| Crystal | System | Theory | Remark | Initial-state O 1s core-level shift (CLS) from the mean O binding energy in the defect-free film [eV] | Initial-state O 1s core-level binding energy shift relative to the same atom in the defect-free structure [eV] |
|---|---|---|---|---|---|
| glassy InGaZnO4 | O atom (bonded to 3 In and 1 Zn; 3.54 Å from the defect) at an O vacancy holding one H (charge +1; as H on metal; the missing O was bonded to 1 In, 1 Ga and 1 Zn; nearest metals Zn at 1.9 Å, Ga at 2.0 Å, In at 2.2 Å, Ga at 2.6 Å and Ga at 2.9 Å) | r²SCAN | not checked against measurements; a learned potential made the glass; without the cell's charged background, about 0.2 eV higher per unit of positive charge; with the core hole its sign may differ | -0.39 | 0.09 |
| amorphous In-Ga-Zn oxide (In:Ga:Zn = 1:3:6) | O atom (bonded to 1 Ga and 2 Zn; 2.73 Å from the defect) at an O vacancy holding one H (charge -1; as H on metal; the missing O was bonded to 1 Ga and 3 Zn; nearest metals Ga at 1.8 Å, Zn at 1.9 Å, Zn at 2.2 Å, Zn at 2.6 Å and Zn at 3.3 Å) | r²SCAN | not checked against measurements; a learned potential made the glass; metals trap two of the electrons, and in HSE06 such forms are almost never as stable as charge +1; without the cell's charged background, about 0.2 eV higher per unit of positive charge; with the core hole its sign may differ | 0.06 | 0.24 |
| amorphous InZnO_x (In/Zn = 1/3) | O atom (bonded to 2 In and 2 Zn; 3.17 Å from the defect) at an O vacancy (charge +2; the missing O was bonded to 4 In; nearest metals In at 2.2 Å, In at 2.5 Å, In at 2.6 Å, In at 2.6 Å and Zn at 2.9 Å) | r²SCAN | not checked against measurements; a learned potential made the glass; without the cell's charged background, about 0.2 eV higher per unit of positive charge; with the core hole its sign may differ | 0.46 | 0.10 |
| amorphous InGaO_x (In/Ga = 3/1) | O atom (bonded to 2 In and 1 Ga; 3.46 Å from the defect) at interstitial H (charge -1; as H on metal; nearest metals In at 1.8 Å, In at 2.0 Å, Ga at 3.3 Å, Ga at 3.4 Å and Ga at 3.5 Å) | r²SCAN | not checked against measurements; a learned potential made the glass; usually not the lowest form at this charge; includes a lasting rearrangement of the glass; without the cell's charged background, about 0.2 eV higher per unit of positive charge; with the core hole its sign may differ | -0.14 | 0.18 |
| glassy Ga2O3 | O atom (bonded to 3 Ga; 3.54 Å from the defect) (the higher in shift of 2 such) at interstitial H (charge +1; as a hydroxyl; nearest metals Ga at 2.4 Å, Ga at 2.5 Å, Ga at 2.8 Å, Ga at 3.3 Å and Ga at 3.3 Å) | r²SCAN | not checked against measurements; a learned potential made the glass; includes a lasting rearrangement of the glass; without the cell's charged background, about 0.2 eV higher per unit of positive charge; with the core hole its sign may differ | -0.26 | 0.58 |
| amorphous Ga-Zn oxide (Ga:Zn = 5:1) | O atom (bonded to 3 Ga; 2.95 Å from the defect) at an O vacancy (charge +2; the missing O was bonded to 1 Ga and 2 Zn; nearest metals Ga at 2.3 Å, Zn at 2.9 Å, Ga at 2.9 Å, Zn at 2.9 Å and Ga at 3.3 Å) | r²SCAN | not checked against measurements; a learned potential made the glass; without the cell's charged background, about 0.2 eV higher per unit of positive charge; with the core hole its sign may differ | 0.02 | 0.17 |
| amorphous InZnO_x (In/Zn = 2/1) | O atom (bonded to 3 In and 1 Zn; 3.82 Å from the defect) at an O vacancy holding one H (charge +1; as H on metal; the missing O was bonded to 2 In and 2 Zn; nearest metals In at 2.1 Å, Zn at 2.2 Å, Zn at 2.6 Å, In at 2.6 Å and Zn at 3.3 Å) | r²SCAN | not checked against measurements; a learned potential made the glass; without the cell's charged background, about 0.2 eV higher per unit of positive charge; with the core hole its sign may differ | 0.18 | 0.08 |
| amorphous In-Ga-Zn oxide (In:Ga:Zn = 1:1:4) | O atom (bonded to 4 Zn; 3.66 Å from the defect) at an O vacancy (charge +2; the missing O was bonded to 1 Ga and 3 Zn; nearest metals Zn at 2.2 Å, Zn at 2.4 Å, Ga at 2.4 Å, Zn at 2.6 Å and Ga at 3.1 Å) | r²SCAN | not checked against measurements; a learned potential made the glass; without the cell's charged background, about 0.2 eV higher per unit of positive charge; with the core hole its sign may differ | 0.19 | 0.06 |
| amorphous InGaO_x (In/Ga = 1/1) | O atom (bonded to 2 In and 1 Ga; 2.52 Å from the defect) at interstitial H (charge -1; as a hydroxyl; nearest metals Ga at 2.4 Å, Ga at 2.5 Å, Ga at 2.5 Å, Ga at 2.8 Å and In at 2.9 Å) | r²SCAN | not checked against measurements; a learned potential made the glass; it may ionize in a larger cell; metals trap two of the electrons, and in HSE06 such forms are almost never as stable as charge +1; includes a lasting rearrangement of the glass; without the cell's charged background, about 0.2 eV higher per unit of positive charge; with the core hole its sign may differ | -0.39 | -0.40 |
| amorphous InGaO_x (In/Ga = 1/2) | O atom (bonded to 2 In and 2 Ga; 3.30 Å from the defect) at an O vacancy holding one H (charge +1; as H on metal; the missing O was bonded to 2 In and 1 Ga; nearest metals Ga at 1.9 Å, In at 2.2 Å, In at 2.4 Å, Ga at 3.0 Å and Ga at 3.4 Å) | r²SCAN | not checked against measurements; a learned potential made the glass; without the cell's charged background, about 0.2 eV higher per unit of positive charge; with the core hole its sign may differ | 0.38 | 0.14 |
| amorphous GaZnO_x (Ga/Zn = 2/1) | O atom (bonded to 1 Ga and 2 Zn; 3.01 Å from the defect) at an O vacancy (charge 0; the missing O was bonded to 3 Ga; nearest metals Ga at 1.4 Å, Ga at 1.6 Å, Ga at 2.3 Å, Zn at 3.2 Å and Ga at 3.3 Å) | r²SCAN | not checked against measurements; a learned potential made the glass; with the core hole its sign may differ | -0.82 | -0.21 |
| amorphous oxide with a metal composition of In:Ga:Zn = 3:1:2 | O atom (bonded to 2 In, 1 Ga and 1 Zn; 3.63 Å from the defect) at interstitial H (charge -1; as a hydroxyl; nearest metals Ga at 2.4 Å, In at 2.6 Å, Zn at 2.7 Å, In at 2.7 Å and In at 2.9 Å) | r²SCAN | not checked against measurements; a learned potential made the glass; metals trap two of the electrons, and in HSE06 such forms are almost never as stable as charge +1; includes a lasting rearrangement of the glass; without the cell's charged background, about 0.2 eV higher per unit of positive charge; with the core hole its sign may differ | -0.19 | 0.09 |